Simulation summary

clean TiN(100), bis(acetylacetonato)dicarbonylruthenium adsorbed on a full inhibitor layer of aniline (bound by aniline → C6H6N* + ½ H2; 4.5 per nm²), 1.78 nm² periodic slab model
functional: r2SCAN+rVV10
remark: not checked against measurements
non-dissociative adsorption energy (negative if bound): -0.63 eV

a-HfO2 with an OH site density of 6.7 sites/nm², reaction O-H* + ZnEt2 → O-ZnEt* + C2H6 (ZnEt2 = diethylzinc), in-plane cell area 1.19 nm², pressure of the gas 10 Pa
functional: transition-state theory on HSE06-D3(BJ)//r2SCAN+rVV10
remark: r2SCAN+rVV10 missed its lab check on sticking probabilities; one patch of a glass that a learned potential made
Arrhenius activation energy referenced to the adsorbed state at 250 °C: 0.61 eV
log10 of the surface reaction rate constant relative to the adsorbed state, k in s⁻¹, T = 250 °C: 6.1
log10(k_rev/s⁻¹) at 250 °C: -3.9
log10 of the reactive sticking probability at 250 °C: -0.8

bare W(110), reaction Hf(NMe2)4 → C8H23HfN4* + H* (by C-H scission; Hf(NMe2)4 = tetrakis(dimethylamido)hafnium) at a full inhibitor layer of (3-aminopropyl)triethoxysilane (bound by APTES → SiC7H18NO2* + C2H5O*; 1.3 per nm²), 1.48 nm² cell, gas at 10 Pa
functional: transition-state theory on r2SCAN+rVV10
remark: not checked against measurements; the reference layer relaxed to a lower form; with estimated vibrations
log10(A / s⁻¹) for the reaction from the adsorbed state at 250 °C: 8.5
log10 of the surface reaction rate constant relative to the adsorbed state, k in s⁻¹, T = 250 °C: -6.1

α-cristobalite SiO2(101) surface with 4.9 NH2 groups per nm², reaction N-H* + MoOCl4 → N-MoCl4(OH)*, in-plane cell area 1.63 nm², pressure of the gas 10 Pa
functional: transition-state theory on rev-vdW-DF2//r2SCAN+rVV10
remark: this method missed its lab check on sticking probabilities; other bonds change too; the saddle may be that of another motion; the slab has a lower form; the surface is metastable, as it has a lower form; with estimated vibrations
log10 of the surface reaction rate constant relative to the adsorbed state, k in s⁻¹, T = 250 °C: -0.9